DFT results

Within DFT (r2SCAN), YCu3As2 (P-3m1) is found to have a C$_{11}$ of 202 GPa, a C$_{12}$ of 80.8 GPa, a C$_{13}$ of 62.1 GPa, a C$_{33}$ of 163 GPa, a C$_{44}$ of 21.9 GPa and a C$_{14}$ of 37.2 GPa.
Within r2SCAN+rVV10, GeOF2 (P21) is found to have a C$_{44}$ of 15.1 GPa, a C$_{55}$ of 11.1 GPa, a C$_{66}$ of 11.4 GPa, a C$_{15}$ of -0.9 GPa, a C$_{25}$ of -1.1 GPa and a C$_{35}$ of 0.8 GPa.
Bi$_4$Pd$_3$Zr$_3$ (I-43d, #220) was studied in DFT (r2SCAN), where its C$_{11}$ equals 169 GPa, its C$_{12}$ equals 80.4 GPa and its C$_{44}$ equals 41.6 GPa.
ZnBaO$_2$ (R-3m, #166) was studied in DFT (r2SCAN), where its C$_{11}$ equals 68.4 GPa, its C$_{12}$ equals 32.3 GPa, its C$_{13}$ equals 45.7 GPa, its C$_{33}$ equals 138 GPa, its C$_{44}$ equals 5.7 GPa and its C$_{14}$ equals -3.6 GPa.
Within DFT (r2SCAN), ScHf2 (C2/c) is found to have a C$_{44}$ of 57.0 GPa, a C$_{55}$ of 57.3 GPa, a C$_{66}$ of 55.2 GPa, a C$_{15}$ of -0.8 GPa, a C$_{25}$ of -0.1 GPa and a C$_{35}$ of -0.5 GPa.
Within DFT (r2SCAN), Mg8PtSn2 (Immm) is found to have a C$_{44}$ of 19.2 GPa, a C$_{55}$ of 17.2 GPa and a C$_{66}$ of 37.4 GPa.
Within DFT (r2SCAN), Zr$_2$ON$_2$ (P1, #1) is found to have a C$_{45}$ of 5.2 GPa, a C$_{46}$ of -0.1 GPa and a C$_{56}$ of -0.5 GPa.
Within DFT (r2SCAN), AuPdMgSc (F-43m, #216) is found to have a C$_{11}$ of 142 GPa, a C$_{12}$ of 93.0 GPa and a C$_{44}$ of 47.4 GPa.
Sn$_2$In$_3$Mg$_4$ (P-1, #2) was studied in DFT (r2SCAN), where its C$_{44}$ equals 14.4 GPa, its C$_{55}$ equals 14.2 GPa, its C$_{66}$ equals 16.3 GPa, its C$_{14}$ equals 2.1 GPa, its C$_{15}$ equals 1.1 GPa and its C$_{16}$ equals 0.8 GPa.
Within DFT (r2SCAN), LuSb2O4Cl (P4/mmm) is found to have a C$_{11}$ of 201 GPa, a C$_{12}$ of 115 GPa, a C$_{13}$ of 35.2 GPa, a C$_{33}$ of 99.8 GPa, a C$_{44}$ of 29.7 GPa and a C$_{66}$ of 115 GPa.
AlGaZn$_2$La (Imm2, #44) was studied in DFT (r2SCAN), where its C$_{11}$ equals 146 GPa, its C$_{12}$ equals 31.5 GPa, its C$_{13}$ equals 64.5 GPa, its C$_{22}$ equals 145 GPa, its C$_{23}$ equals 58.1 GPa and its C$_{33}$ equals 123 GPa.
Within DFT (r2SCAN), CoVTi (Cmcm, #63) is found to have a C$_{44}$ of 69.3 GPa, a C$_{55}$ of 67.9 GPa and a C$_{66}$ of 78.5 GPa.
Within r2SCAN+U+rVV10, alpha-VO(SO4) (P4/n) is found to have a C$_{16}$ of 1.4 GPa.
Within DFT (r2SCAN), SrP3 (C2/m) is found to have a C$_{11}$ of 104 GPa, a C$_{12}$ of 36.1 GPa, a C$_{13}$ of 37.3 GPa, a C$_{22}$ of 117 GPa, a C$_{23}$ of 12.8 GPa and a C$_{33}$ of 79.7 GPa.
orthorhombic FeS$_2$ was studied in DFT (r2SCAN), where its C$_{44}$ equals 106 GPa, its C$_{55}$ equals 151 GPa and its C$_{66}$ equals 147 GPa.
Within DFT (r2SCAN), Y2ZnSi (P21/m) is found to have a C$_{11}$ of 145 GPa, a C$_{12}$ of 38.1 GPa, a C$_{13}$ of 50.2 GPa, a C$_{22}$ of 151 GPa, a C$_{23}$ of 48.7 GPa and a C$_{33}$ of 119 GPa.
Ca2Pd3Bi (R-3m) was studied in DFT (r2SCAN), where its C$_{11}$ equals 131 GPa, its C$_{12}$ equals 49.5 GPa, its C$_{13}$ equals 65.2 GPa, its C$_{33}$ equals 136 GPa, its C$_{44}$ equals 21.6 GPa and its C$_{14}$ equals 6.1 GPa.
Within DFT (r2SCAN), Ru$_6$NbSc$_5$ (Immm, #71) is found to have a C$_{44}$ of 59.0 GPa, a C$_{55}$ of 104 GPa and a C$_{66}$ of 58.5 GPa.
Within r2SCAN+rVV10, C$_{28}$H$_{16}$Cu$_2$F$_8$N$_2$O$_{10}$ (P-1, #2) is found to have a C$_{24}$ of -2.4 GPa, a C$_{25}$ of 8.8 GPa, a C$_{26}$ of -1.6 GPa, a C$_{34}$ of -9.6 GPa, a C$_{35}$ of 3.1 GPa and a C$_{36}$ of -2.1 GPa.
Within r2SCAN+U, VO$_2$ (P-1, #2) is found to have a C$_{45}$ of -6.6 GPa, a C$_{46}$ of 2.9 GPa and a C$_{56}$ of -4.8 GPa.
Within r2SCAN+rVV10, Sn$_5$MnSe$_6$ (C2/m, #12) is found to have a C$_{46}$ of 20.7 GPa.
Within DFT (r2SCAN), Ir$_{13}$Y$_4$Si$_9$ (Pmmn, #59) is found to have a C$_{11}$ of 338 GPa, a C$_{12}$ of 157 GPa, a C$_{13}$ of 161 GPa, a C$_{22}$ of 355 GPa, a C$_{23}$ of 166 GPa and a C$_{33}$ of 360 GPa.
Within r2SCAN+rVV10, Bi4As3S (Pm) is found to have a C$_{46}$ of 15.0 GPa.
Within r2SCAN+rVV10, Al2Se2S (C2/m) is found to have a C$_{44}$ of 28.0 GPa, a C$_{55}$ of 5.2 GPa, a C$_{66}$ of 12.8 GPa, a C$_{15}$ of -0.8 GPa, a C$_{25}$ of 0.0 GPa and a C$_{35}$ of -1.2 GPa.
In$_2$ZnSr$_5$ (Pbam, #55) was studied in DFT (r2SCAN), where its C$_{11}$ equals 39.6 GPa, its C$_{12}$ equals 11.1 GPa, its C$_{13}$ equals 11.4 GPa, its C$_{22}$ equals 42.5 GPa, its C$_{23}$ equals 14.9 GPa and its C$_{33}$ equals 51.4 GPa.
Within r2SCAN+U, Rb2Ni(H2P2O7)2·2H2O (P-1) is found to have a C$_{24}$ of 2.4 GPa, a C$_{25}$ of 4.0 GPa, a C$_{26}$ of -4.2 GPa, a C$_{34}$ of 4.1 GPa, a C$_{35}$ of 5.2 GPa and a C$_{36}$ of 2.0 GPa.
Within DFT (r2SCAN), Zn$_6$Pd$_5$Ni (Cmmm, #65) is found to have a C$_{11}$ of 231 GPa, a C$_{12}$ of 116 GPa, a C$_{13}$ of 146 GPa, a C$_{22}$ of 231 GPa, a C$_{23}$ of 145 GPa and a C$_{33}$ of 184 GPa.
Within r2SCAN+U, NiTeO$_4$ (P2$_1$/c, #14) is found to have a C$_{46}$ of -45.9 GPa.
Rh$_3$Ni$_3$V$_2$ (Pmmm, #47) was studied in DFT (r2SCAN), where its C$_{44}$ equals 157 GPa, its C$_{55}$ equals 142 GPa and its C$_{66}$ equals 166 GPa.
GaNi$_2$Ba$_2$ (R-3m, #166) was studied in r2SCAN+rVV10, where its C$_{11}$ equals 80.9 GPa, its C$_{12}$ equals 28.7 GPa, its C$_{13}$ equals 5.7 GPa, its C$_{33}$ equals 39.3 GPa, its C$_{44}$ equals 1.3 GPa and its C$_{14}$ equals 0.6 GPa.
Ti3Co4As4 (Pm) was studied in DFT (r2SCAN), where its C$_{11}$ equals 220 GPa, its C$_{12}$ equals 88.7 GPa, its C$_{13}$ equals 99.4 GPa, its C$_{22}$ equals 231 GPa, its C$_{23}$ equals 122 GPa and its C$_{33}$ equals 273 GPa.
Rh$_5$PtSe$_8$ (F-43m, #216) was studied in DFT (r2SCAN) (remark: elastically unstable), where its C$_{11}$ equals 115 GPa, its C$_{12}$ equals 123 GPa and its C$_{44}$ equals 30.0 GPa.